DFT results

Tl5PS4F2 in Amm2 by HSE06 -> theoretical least direct gap 2.42 eV, theoretical band gap with spin-orbit coupling 2.10 eV, theoretical least direct gap with spin-orbit coupling 2.28 eV
Pd8AlTe2 in C2/m by r2SCAN -> colour CIELAB (L*) 78, colour CIELAB (a*) 0.00, colour CIELAB (b*) 5, colour CIELAB (C*) 5
C10H10F6N2PPd in P-1 by r2SCAN+rVV10 shifted to the HSE06 gap -> refractive index at long wavelengths 1.83, electronic permittivity 3.36, refractive index at 589 nm 1.96, birefringence at long wavelengths 0.330, birefringence at 589 nm 0.527, onset of direct absorption at 1 per μm 2.55 eV
CaNiCu2Ga4 in R-3m by r2SCAN -> absorption of a small sphere in water (400 to 700 nm) 18 μm²/μm³, absorption of a small sphere in water (700 to 1350 nm) 4.3 μm²/μm³
Pd8GeTe2 in C2/m by r2SCAN -> mean Bader charge (Pd) -0.14 e, mean Bader charge (Ge) 0.52 e, mean Bader charge (Te) 0.30 e
Sr8Ni3N8 in C2/m by r2SCAN -> formation energy -0.62 eV per atom
NH4CuPO4·H2O in P2_1/c by r2SCAN+U+rVV10 -> other spins edge below the valence band top 0.06 eV, other spins edge above the conduction band bottom 0.07 eV
Ca3GaAs3 in Cmce by HSE06 -> theoretical least direct gap 1.03 eV, theoretical band gap with spin-orbit coupling 0.96 eV
RbBrF2 in P6_3/mmc by r2SCAN shifted to the HSE06 gap -> refractive index at 589 nm (across c) 1.41, refractive index at 589 nm (along c) 1.74
LaMg2Sb2 in I4/mmm by r2SCAN+rVV10 -> nearest neighbours (Mg–Sb) 2.87 Å, nearest neighbours (La–Sb) 3.49 Å
Ce3OsI3 in P2_1/m by r2SCAN+rVV10 -> net magnetic moment 0.00 μB per atom
KCo(SeO4)2 in C2/m by r2SCAN+U shifted to the HSE06 gap -> refractive index at long wavelengths 1.83, electronic permittivity 3.36, birefringence at long wavelengths 0.027, birefringence at 589 nm 0.035, Abbe number 9.4, onset of direct absorption at 1 per μm 3.00 eV